{"compound": "zinc-blende InAs", "space_group": "F-43m", "system": "P substituting for As, 1 in 16", "method": "MACE-MPA-0 (machine-learned potential)", "energy of substitution [eV]": 0.0}